According to ωB97M-V/SMD//B3LYP-D4, the aqueous oxidation of the Si-C bond of Si(OH)2F-CH3 (a cluster model of a low-k organosilicate) by HO2⁻ (3 further explicit waters, etchant at 1 mol/L, multistep oxidation) (remark: this method missed its lab check; probably too high, as this functional overestimates saddles with a long O-O bond) has an electronic energy of the second transition state relative to the separated reactants, C-O forms, Si-C breaks, O-O breaks and H transfer of 45.2 kJ/mol.

According to r2SCAN on HSE06 geometries, a silicon atom occupying a hafnium lattice site adjacent to interstitial copper in baddeleyite-type hafnium dioxide (charge 0, spin 1/2, about C1 symmetry, nucleus: O with 1 Si at 1.64 Å and 2 Hf at 2.10 to 2.17 Å, 3.36 Å from the atom with the most spin) (remark: in a test radical the isotropic part was over 25% off the all-electron value) has an isotropic hyperfine parameter a for ¹⁷O of -34.3 MHz and a uniaxial hyperfine constant b of the oxygen-17 nucleus (A∥ = a + 2b) of -6.46 MHz.

According to r2SCAN+rVV10//rev-vdW-DF2, the reaction Al(N(CH3)2)2(EtCp)* → Al(N(CH3)2)2* + (EtCp)* on Al/Ru-terminated RuAl(110) (remark: the same calculation in rev-vdW-DF2 missed its lab check; the slab's lower magnetic state isn't used) has an energy of the activated complex relative to the reactant in the gas phase of -3.89 eV.

At the r2SCAN+rVV10 level, initially bare hexagonal La2O3(0001), after replacing 3.3 O per nm² by 2 Cl each (1.20 nm² cell) (remark: a rebuilt layer, which a real surface needn't reach) shows a change in vacuum level on surface modification, aligned to the potential in the slab interior of 1.66 eV.

At the HSE06 on r2SCAN geometries level, an O atom (bonded to 1 In and 2 Ga; 2.88 Å from the defect) at an O vacancy holding one H (charge +1; as H on metal; the missing O was bonded to 1 In and 2 Ga; nearest metals Ga at 1.8 Å, In at 2.3 Å, Zn at 2.8 Å, Zn at 2.8 Å and Zn at 3.1 Å) in amorphous In-Ga-Zn oxide (In:Ga:Zn = 1:2:1) (remark: such values missed their lab check; a learned potential made the glass) shows a ¹⁷O quadrupole coupling constant (C_Q) of 6.22 MHz.

According to DD-PBE0 on HSE06 geometries, substitutional cadmium in diamond-cubic germanium (at the measured lattice, charge 0, spin 1, about C3v symmetry, nucleus: Ge with 4 Ge at 2.45 to 2.46 Å, 3.94 Å from the atom with the most spin, mean of 6 alike) (remark: probably depends on the cell's size; sensitive to the k-mesh) has a net spin within the atom's Voronoi cell of 0.030 electrons.

At the PBE0-D3(BJ)/SMD//B3LYP-D4 with no outer waters level, the aqueous conversion of [Co(C6H5N3)2(H2O)4]²⁺ (octahedral, quartet, ligand bound by 2 ring N, protonated at ring N ×2) to [Co(C6H5N3)2(H2O)3]²⁺ (trigonal bipyramidal, quartet, ligand bound by 2 ring N, protonated at ring N ×2) (balanced by liquid water; ligand, in any protonation state: benzotriazole) (remark: not checked against measurements) shows a standard Gibbs free energy change at 25 °C of 16.7 kJ/mol.

At the HSE06 level, a gallium atom occupying a zirconium lattice site adjacent to interstitial fluorine in monoclinic zirconium oxide (space group P2_1/c) (charge -1, spin 1/2, about C1 symmetry, nucleus: O with 3 Zr at 2.05 to 2.11 Å, 4.59 Å from the atom with the most spin) (remark: this charge is never the stable one) shows a local p-channel spin population (PAW-sphere projection) of 0.014 electrons.

At the HSE06 on r2SCAN geometries level, the metal atom (of those within 4 Å) whose 1s level changes most at interstitial H (charge +1) in amorphous In-Ga-Zn oxide (In:Ga:Zn = 1:3:2) (remark: such values missed their lab check; a learned potential made the glass; some sites include a lasting rearrangement of the glass) shows a site-averaged magnitude of the ⁶⁷Zn NMR quadrupolar coupling C_Q (15 such Zn sites) of 28.6 MHz, a ⁶⁷Zn C_Q magnitude (min of 15 Zn sites) of 16.3 MHz, a maximum absolute nuclear quadrupole coupling constant C_Q of zinc-67 among 15 sites where that atom is zinc of 52.5 MHz, a standard deviation (1σ) of the magnitude of the ⁶⁷Zn quadrupolar coupling constant C_Q over 15 Zn sites of 11.0 MHz, a mean absolute ⁷¹Ga quadrupolar coupling constant C_Q over 15 sites where that atom is Ga of 18.1 MHz and a smallest absolute ⁷¹Ga NQCC (C_Q) across 15 sites where that atom is Ga of 5.9 MHz.

According to harmonic transition-state theory on optB88-vdW//rev-vdW-DF2, Ru(dmpd)2(ads) → Ru(CH3C(CH)CHC(CH2)CH3)(dmpd)(ads) + H(ads) on Ru(0001) bearing 7.5 CO per square nanometre (1.59 nm² cell, dmpd: 2,4-dimethylpentadienyl) (remark: the same calculation in rev-vdW-DF2 missed its lab check on clean surfaces' barriers; may be too fast, as any rise to the separated fragments isn't counted) has a base-10 logarithm of the forward reaction rate constant in s⁻¹ at 200 °C of 4.6, a base-10 logarithm of the forward reaction rate constant in s⁻¹ at 300 °C of 6.0 and a base-10 logarithm of the forward reaction rate constant in s⁻¹ at 400 °C of 7.0.

According to PBEsol ΔSCF on r2SCAN+rVV10 geometries, an N atom (in H3N2; bonded to 2 H and N, and to Zn of the surface) of the adsorbed product of the step N2H4 → NHNH2* + H* (N2H4 dissociates at a bond to H) on bare (10-10) facet of hexagonal wurtzite ZnO (adsorbate coverage of 0.75 per nm²) (remark: not checked against measurements; the product may have lower forms) has a N 1s BE shift (reference: N attached to N and 2 H in N2H4 vapor) of -0.44 eV.

At the r2SCAN+rVV10 level, a polar Pca2_1 Hf0.5Zr0.5O2(001) slab between the N faces of two TiN(111) electrodes shorted together (ordered-alloy film of 8 cation layers, rocksalt TiN strained to the film lattice, monodomain with sharp interfaces, P relative to cubic fluorite, 1/2 O added per outermost cation at the top interface, P directed away from the top electrode) (remark: the same calculation in HSE06 missed its lab check; an electrode reconstructed) shows a Schottky barrier for electrons Φ_Bn (P away from the contact) of 3.20 eV, an n-type SBH (polarization into the interface) of 4.42 eV, a Φ_p (P pointing away from the interface) of 1.45 eV and an E_F − E_V at the interface that the polarisation points towards of 0.23 eV.

According to RPBE, diffusion of the pair of substitutional Cl and a vacancy on Si sites along the Σ11 (113)[1-10] symmetric tilt grain boundary in fluorite NiSi2 (remark: not checked against measurements) has an energy barrier to migration along [1-10] of 1.41 eV, an energy barrier to migration along [33-2] of 2.00 eV, a lowest-direction migration energy relative to bulk of -0.14 eV and a migration barrier in the easiest direction minus the bulk's, plus the segregation energy of -1.23 eV.

According to r2SCAN+rVV10, tetragonal (P42/nmc) Hf0.75Zr0.25O2 with Si on 3.12% of the cation sites (stress-free, one quasi-random Hf23Zr8SiO64 cell) (remark: the tetragonal cell is distorted, and is tetragonal only on average) has a mean q_B(Si) of 3.31 e, a mean q_B(Hf) of 2.74 e, a mean q_B(Zr) of 2.70 e and a mean q_B(O) of -1.37 e.

At the LDA level, (Al, Ta) co-doped SrZrO3 perovskite (1 Al and 1 Ta on Zr sites per 8 f.u.) (minimum-energy configuration among those sampled, fully optimized, P-1 symmetry, a ≤ b ≤ c in pseudocubic notation) (remark: the same calculation in r2SCAN+rVV10 missed its lab check) shows an a-axis soft-mode frequency of 58 cm^-1, a soft-mode frequency along the b axis of 58 cm^-1, a soft-mode frequency along the c axis of 58 cm^-1, a soft-mode fraction of the ionic dielectric constant along a of 0.22, a soft-mode share of the b-axis lattice permittivity of 0.45 and a relative weight of the soft mode in the phonon part of the permittivity (E ∥ c) of 0.25.

According to DD-PBE0 on HSE06 geometries, a germanium atom occupying an aluminum lattice site adjacent to a nitrogen-site vacancy in wurtzite aluminium nitride (space group P6_3mc) (charge -3, spin 1/2, about Cs symmetry, nucleus: Al with 4 N at 1.83 to 2.02 Å, 2.77 Å from the atom with the most spin) has a net spin within the atom's Voronoi cell of -0.001 electrons.

At the HSE06 on r2SCAN geometries level, an In atom (bonded to 6 O; 3.48 Å from the defect) at an O vacancy holding two H (charge 0; as two H on metals; the missing O was bonded to 4 Zn; nearest metals Zn at 1.7 Å, Zn at 2.0 Å, Zn at 2.1 Å, Zn at 2.6 Å and In at 3.1 Å) in a-InZnO (In:Zn = 1:5) (remark: such values missed their lab check, which had only other elements; a learned potential made the glass) shows a ¹¹⁵In C_Q of 123 MHz.

According to binary-encounter-Bethe (BEB) theory on Hartree-Fock orbitals with an ωB97M-V threshold, gaseous CrS3 (name: chromium trisulfide) (remark: not checked against measurements; its ionization threshold is unsure; Hartree-Fock's electronic state differs from DFT's, so it's rougher; spin-contaminated) has a total cross section for ionization by electron impact at 10 eV of 0.0675 Å².

According to rev-vdW-DF2, gaseous GaC9F6H16NO2 in the saturated vapor over solid Ga2(C7H10F6NO2)2(Me)4 (C7H10F6NO2 has SMILES COCCNCC([O-])(C(F)(F)F)C(F)(F)F) (P21/c molecular solid, 2 f.u. in each primitive cell, hypothetical packing borrowed from the analogous indium compound) (remark: this method missed its lab check on differences between like compounds; melting and decomposition are ignored; this method overstates metal-organics' vapor pressures, on average over tenfold; the molecule's bonds changed as the crystal relaxed, so its structure may be wrong; the molecule's bonding changes as it leaves the crystal; this functional's sublimation energies depend on the pseudopotentials) has a mole fraction in the saturated vapor at a total pressure of 1 Torr of 1.

According to r2SCAN ΔSCF on HSE06 geometries, an O atom (bonded to 2 Al at 1.71 to 1.72 Å with an angle of 167°; 3.3 Å from the defect's centre; 4.7 Å into the amorphous Al2O3 from the interface) at an O vacancy with added 2 H (charge +4; 2.0 Å into the amorphous Al2O3 from the interface) in a stack of amorphous Al2O3 film on amorphous SiO2 (remark: atoms' shifts narrowly missed their lab check; one small model of the interface; includes a wider rearrangement of the stack; an unsure alignment; atoms move off their sites; the passivant doesn't stay bonded at the defect) has a core-level shift (CLS) of O 1s from its mean binding energy inside the pristine (defect-free) amorphous Al2O3 of 1.31 eV.

According to RPBE//r2SCAN+rVV10, an otherwise bare anatase TiO2(001) slab carrying 0.8 adsorbed HBr per nm² (lateral cell area of 1.28 nm²) (remark: a rebuilt layer, which a real surface needn't reach; the starting surface has a lower form) has a change in vacuum level on surface modification, aligned to the potential in the slab interior of 0.58 eV.

According to r2SCAN+rVV10//rev-vdW-DF2, the reaction SiH2I2* → SiHI2* + H* on Si-terminated tetragonal MoSi2(112) precovered with 3.6 (Cp) per nm² (1.65 nm² cell) (remark: the same calculation in rev-vdW-DF2 missed its lab check on clean surfaces' barriers; the layer rearranges into a higher form than its reference, and a lower one may exist; the search may have missed a lower arrangement of the layer; the barrier may be too low, as DFT didn't follow the whole path; the clean surface was searched harder than the layer; the clean surface's cell may differ in width) has a coverage-induced shift of the transition-state energy from its clean-surface value, both relative to the gas phase of 1.39 eV.

At the binary-encounter-Bethe (BEB) theory on Hartree-Fock orbitals with an ωB97M-V threshold level, gaseous SnH2(SiH3) (name: dihydrido(silyl)tin) (remark: this method missed its lab check) shows a peak total electron-impact ionisation cross-section of 9.77 Å².

According to vdW-DF2, EtSH adsorbed on bare TaC(100) (coverage 0.78 per nm², intact) (remark: the same calculation in r2SCAN+rVV10 missed its lab check) has an adsorption energy, negative when adsorption is favourable of -0.76 eV.